Calculated properties

| Formula | System | Functional | Remark | Result |
|---|---|---|---|---|
| amorphous HfO2 with 6.7 OH per nm² | reaction O-H* + HfCp(OMe)3 → O-Hf(C5H5)(OMe)2* + MeOH (HfCp(OMe)3 = (cyclopentadienyl)trimethoxohafnium) at a full inhibitor layer of aniline (bound by aniline + OH* → C6H6N* + H2O; 4.2 per nm²), 1.19 nm² cell | r2SCAN+rVV10 | a surface atom is drawn up, over an unknown barrier; an unconfirmed saddle; one patch of a glass that a learned potential made | Bader charge on the reacting H atom in the transition state 0.62 e; Bader charge on the reacting Hf atom in the transition state 2.53 e |
| amorphous SiO2 with 4.1 OH per nm² | reaction O-H* + Cu(dmap)2 → O-Cu(dmap)* + Hdmap (Cu(dmap)2 = bis(1-dimethylamino-2-propoxo)copper) at a full inhibitor layer of (dimethylamino)trimethylsilane (bound by SiMe3(NMe2) + H* → SiC3H9* + C2H7N; 2.8 per nm²), 1.45 nm² cell | r2SCAN+rVV10 | one patch of a glass that a learned potential made; the slab has a lower form | Bader charge on the reacting H atom in the transition state 0.63 e; Bader charge on the reacting Cu atom in the transition state 1.11 e |